DFT results

r²SCAN+rVV10 run on Fm-3m RbCl(100) on Cmc21 Ag2GeS3(110) finished: work of separation W_sep = 0.259 J m-2, shortest nearest-neighbour distance across the interface = 2.65 Å, interfacial dipole shift = -2.04 eV
r²SCAN+rVV10 run on cubic BaTe(100)/tetragonal Ba3SiO5(001) interface finished: work of separation W_sep = 0.674 J m-2, shortest nearest-neighbour distance across the interface = 2.41 Å, interfacial dipole shift = 2.20 eV